First-principles data

Calculations on Na$_5$Ho$_4$Si$_4$O$_{16}$F (space group I$\bar{4}$) with r2SCAN yield a vibrational Helmholtz energy A$_{vib}$ at 50 K of 72 meV per atom, a vibrational Helmholtz energy A$_{vib}$ at 100 K of 71 meV per atom, a vibrational Helmholtz energy A$_{vib}$ at 200 K of 61 meV per atom, a vibrational Helmholtz energy A$_{vib}$ at 298 K of 44 meV per atom, a vibrational Helmholtz energy A$_{vib}$ at 600 K of -43 meV per atom and a vibrational Helmholtz energy A$_{vib}$ at 1000 K of -213 meV per atom.

With r2SCAN, we obtain for Zr$_3$ON (space group R$\bar{3}$) a vibrational Helmholtz energy A$_{vib}$ at 50 K of 53 meV per atom, a vibrational Helmholtz energy A$_{vib}$ at 100 K of 52 meV per atom, a vibrational Helmholtz energy A$_{vib}$ at 200 K of 42 meV per atom, a vibrational Helmholtz energy A$_{vib}$ at 298 K of 23 meV per atom, a vibrational Helmholtz energy A$_{vib}$ at 600 K of -73 meV per atom and a vibrational Helmholtz energy A$_{vib}$ at 1000 K of -258 meV per atom.

Calculations on Ca3Ni3PdO8 (space group R-3m) with r2SCAN+U yield a vibrational Helmholtz energy A$_{vib}$ at 50 K of 62 meV per atom, a vibrational Helmholtz energy A$_{vib}$ at 100 K of 61 meV per atom, a vibrational Helmholtz energy A$_{vib}$ at 200 K of 54 meV per atom, a vibrational Helmholtz energy A$_{vib}$ at 298 K of 39 meV per atom, a vibrational Helmholtz energy A$_{vib}$ at 600 K of -45 meV per atom and a vibrational Helmholtz energy A$_{vib}$ at 1000 K of -213 meV per atom.

Calculations on bismuth gallium selenide (BiGa$_2$Se$_4$) (space group P4/nnc) with r2SCAN+rVV10 yield a vibrational Helmholtz energy A$_{vib}$ at 50 K of 26 meV per atom, a vibrational Helmholtz energy A$_{vib}$ at 100 K of 20 meV per atom, a vibrational Helmholtz energy A$_{vib}$ at 200 K of -4 meV per atom, a vibrational Helmholtz energy A$_{vib}$ at 298 K of -39 meV per atom, a vibrational Helmholtz energy A$_{vib}$ at 600 K of -191 meV per atom and a vibrational Helmholtz energy A$_{vib}$ at 1000 K of -451 meV per atom.

With r2SCAN, we obtain for CaPdTeO$_6$ (space group P$\bar{3}$1c) a vibrational Helmholtz energy A$_{vib}$ at 50 K of 73 meV per atom, a vibrational Helmholtz energy A$_{vib}$ at 100 K of 72 meV per atom, a vibrational Helmholtz energy A$_{vib}$ at 200 K of 65 meV per atom, a vibrational Helmholtz energy A$_{vib}$ at 298 K of 50 meV per atom, a vibrational Helmholtz energy A$_{vib}$ at 600 K of -28 meV per atom and a vibrational Helmholtz energy A$_{vib}$ at 1000 K of -186 meV per atom.

Calculations on Sr7CaPd2O12 (space group R32) with r2SCAN yield a vibrational Helmholtz energy A$_{vib}$ at 50 K of 53 meV per atom, a vibrational Helmholtz energy A$_{vib}$ at 100 K of 51 meV per atom, a vibrational Helmholtz energy A$_{vib}$ at 200 K of 40 meV per atom, a vibrational Helmholtz energy A$_{vib}$ at 298 K of 21 meV per atom, a vibrational Helmholtz energy A$_{vib}$ at 600 K of -78 meV per atom and a vibrational Helmholtz energy A$_{vib}$ at 1000 K of -266 meV per atom.

With r2SCAN, we obtain for Zr$_3$Ni$_4$Bi$_4$ intermetallic (space group I$\bar{4}$2m) a vibrational Helmholtz energy A$_{vib}$ at 50 K of 28 meV per atom, a vibrational Helmholtz energy A$_{vib}$ at 100 K of 23 meV per atom, a vibrational Helmholtz energy A$_{vib}$ at 200 K of 3 meV per atom, a vibrational Helmholtz energy A$_{vib}$ at 298 K of -29 meV per atom, a vibrational Helmholtz energy A$_{vib}$ at 600 K of -170 meV per atom and a vibrational Helmholtz energy A$_{vib}$ at 1000 K of -416 meV per atom.

Calculations on KAlP$_4$O$_{12}$ (space group C2/m) with r2SCAN yield a vibrational Helmholtz energy A$_{vib}$ at 50 K of 100 meV per atom, a vibrational Helmholtz energy A$_{vib}$ at 100 K of 98 meV per atom, a vibrational Helmholtz energy A$_{vib}$ at 200 K of 91 meV per atom, a vibrational Helmholtz energy A$_{vib}$ at 298 K of 78 meV per atom, a vibrational Helmholtz energy A$_{vib}$ at 600 K of 8 meV per atom and a vibrational Helmholtz energy A$_{vib}$ at 1000 K of -135 meV per atom.